DFT-LDA run on rhombohedral ordered AlP0.5As0.5 (R3m), +0.75% isotropic strain within the (0001) plane finished: strain-induced change in total energy = 1.309 meV per atom, mean in-plane normal stress in the tension-positive convention = 1.285 GPa
r2SCAN meta-GGA run on GaN, +1% isotropic strain within the (11-20) plane finished: strain-induced change in total energy = 2.864 meV per atom, mean in-plane normal stress in the tension-positive convention = 4.008 GPa
r2SCAN meta-GGA run on monoclinic MgCa2N2 (C2/m), +1% isotropic strain within the (001) plane finished: strain-induced change in total energy = 1.685 meV per atom, mean in-plane normal stress in the tension-positive convention = 1.529 GPa
GFN1-xTB (tight binding) run on Pt, ε_biax = +1% in the (110) plane, all other strains zero finished: strain-induced change in total energy = 4.352 meV per atom, mean in-plane normal stress in the tension-positive convention = 3.508 GPa
rSCAN run on trigonal AlSiP (P3m1), -4.5% isotropic strain within the (0001) plane finished: strain-induced change in total energy = 58.73 meV per atom, mean in-plane normal stress in the tension-positive convention = -10.76 GPa
PET-OMAD-S (machine-learned potential) run on Mg5Y (Cmmm), +3.6% shear strain between [001] and [100] finished: strain-induced change in total energy = 3.010 meV per atom, shearing stress (τ) = 1.121 GPa
HSE06 hybrid DFT run on tetragonal Pd2Ta3 (I4/mmm), -1% isotropic strain within the (001) plane (remark: doubtful) finished: strain-induced change in total energy = 3.121 meV per atom
SevenNet-0 (machine-learned potential) run on tetragonal ScBaGeF (P4/nmm), +2% isotropic strain within the (110) plane finished: strain-induced change in total energy = 4.863 meV per atom, mean in-plane normal stress in the tension-positive convention = 1.528 GPa
DFT (PBEsol) run on monoclinic Zn6S5Te (Cm), [010] axis strained by +2%, remaining dimensions unchanged finished: strain-induced change in total energy = 3.067 meV per atom, uniaxial stress (tension positive) = 2.355 GPa
r2SCAN meta-GGA run on rhombohedral ordered Mg0.2Hg0.6Zn0.2Te (R3m), -1.2% [11-20] uniaxial strain finished: strain-induced change in total energy = 0.643 meV per atom, uniaxial stress (tension positive) = -0.510 GPa
PET-OMat-S (machine-learned potential) run on vacancy-ordered layered perovskite Bi2Cs3Br9, ε_biax = +3% in the (0001) plane, all other strains zero finished: strain-induced change in total energy = 4.324 meV per atom, mean in-plane normal stress in the tension-positive convention = 0.480 GPa
rev-vdW-DF2 run on trigonal ordered In0.5Ga0.5S0.5Se0.5 (P3m1), +0.75% isotropic strain within the (0001) plane finished: strain-induced change in total energy = 0.612 meV per atom, mean in-plane normal stress in the tension-positive convention = 0.602 GPa
DFT (PBEsol) run on Cd2Zn3O5 (Cm), +1.2% uniaxial strain along [100] finished: strain-induced change in total energy = 0.686 meV per atom, uniaxial stress (tension positive) = 1.393 GPa
r2SCAN meta-GGA run on tetragonal ZrGeO4 (I41/amd), +0.5% isotropic strain within the (001) plane finished: strain-induced change in total energy = 0.642 meV per atom, mean in-plane normal stress in the tension-positive convention = 1.731 GPa
DFT (PBEsol) run on tetragonal AlAgMg2Se4 (I-42m), +0.8% isotropic strain within the (001) plane finished: strain-induced change in total energy = 0.461 meV per atom, mean in-plane normal stress in the tension-positive convention = 0.366 GPa
PET-OMAD-S (machine-learned potential) run on tetragonal Al2AgLiSe4 (I-42m), under +5.4% shear between [110] and [001] finished: strain-induced change in total energy = 3.945 meV per atom, shearing stress (τ) = 0.970 GPa
PET-OMat-S (machine-learned potential) run on GaMo2C MAX phase, -1% [1-100] uniaxial strain finished: strain-induced change in total energy = 0.886 meV per atom, uniaxial stress (tension positive) = -2.097 GPa
PET-MAD-S 1.6 (machine-learned potential) run on NbFeSb (F-43m), -1% biaxial strain in the (001) plane finished: strain-induced change in total energy = 4.015 meV per atom, mean in-plane normal stress in the tension-positive convention = -3.720 GPa
Tersoff (force field) run on SiGe (P-6m2), +1% biaxial strain in the (0001) plane, other dimensions held finished: strain-induced change in total energy = 2.838 meV per atom, mean in-plane normal stress in the tension-positive convention = 2.091 GPa
MACE-MPA-0 (machine-learned potential) run on orthorhombic Al3RhIr2 (Cmmm), -2% isotropic strain within the (001) plane finished: strain-induced change in total energy = 11.09 meV per atom, mean in-plane normal stress in the tension-positive convention = -6.351 GPa
BEEF-vdW run on cooperite (PtS), under +2.25% shear between [110] and [001] finished: strain-induced change in total energy = 0.817 meV per atom, shearing stress (τ) = 0.594 GPa
r2SCAN meta-GGA run on rhombohedral SnMg4Se2Te3 (R3m), -1% isotropic strain within the (0001) plane finished: strain-induced change in total energy = 1.640 meV per atom, mean in-plane normal stress in the tension-positive convention = -1.055 GPa
HISS run on tetragonal BiZn4CsAs2 (P4/mmm), [001] axis strained by +2%, remaining dimensions unchanged finished: strain-induced change in total energy = 1.484 meV per atom, uniaxial stress (tension positive) = 0.918 GPa
mBEEF run on hexagonal Hf2S (P63/mmc), +1.2% isotropic strain within the (10-10) plane finished: strain-induced change in total energy = 4.294 meV per atom, mean in-plane normal stress in the tension-positive convention = 3.076 GPa
HSE06 hybrid DFT run on Sn5S2Se2Te (R3m), -2.4% biaxial strain in the (10-10) plane finished: strain-induced change in total energy = 0.307 meV per atom, mean in-plane normal stress in the tension-positive convention = -0.689 GPa
r2SCAN meta-GGA run on orthorhombic GeSi2 (Imma), +1% [010] uniaxial strain finished: strain-induced change in total energy = 1.010 meV per atom, uniaxial stress (tension positive) = 1.613 GPa
MACE-MPA-0 (machine-learned potential) run on hexagonal Ga2S3 (P61), ε_biax = +2% in the (0001) plane, all other strains zero finished: strain-induced change in total energy = 3.847 meV per atom, mean in-plane normal stress in the tension-positive convention = 1.236 GPa
r2SCAN+D3(BJ) run on tetragonal Bi2OS2 (P4/nmm), +3% isotropic strain within the (001) plane finished: strain-induced change in total energy = 22.09 meV per atom, mean in-plane normal stress in the tension-positive convention = 5.208 GPa
r2SCAN+rVV10 run on tetragonal ordered Sc0.25Ga0.25Al0.5N (P-42m), ε_biax = +1.5% in the (001) plane, all other strains zero finished: strain-induced change in total energy = 6.108 meV per atom, mean in-plane normal stress in the tension-positive convention = 5.757 GPa
r2SCAN meta-GGA run on tetragonal GeO2, +1% [001] uniaxial strain finished: strain-induced change in total energy = 1.232 meV per atom, uniaxial stress (tension positive) = 4.443 GPa
MACE-MPA-0+D3(BJ) (machine-learned potential) run on trigonal ScAcTeO6 (P312), -2% [0001] uniaxial strain finished: strain-induced change in total energy = 2.112 meV per atom, uniaxial stress (tension positive) = -2.270 GPa
PET-OMAD-S (machine-learned potential) run on MgCdGe2P3As (P1), +1.5% uniaxial strain along [010] finished: strain-induced change in total energy = 0.988 meV per atom, uniaxial stress (tension positive) = 0.920 GPa